Calculated properties

Compound	Case	Method	Remark	Vertical ionization energy [eV]	Adiabatic ionization energy [eV]	Vertical electron affinity (VEA) [eV]	Adiabatic electron affinity [eV]
gaseous Ru(CO)(CNMe)	name: carbonyl(methyl isocyanide)ruthenium	B2GP-PLYP-D3(BJ)//ωB97X-D3(BJ)	not checked against measurements; a ground state's spin is unsure	7.00	6.76	0.58	1.15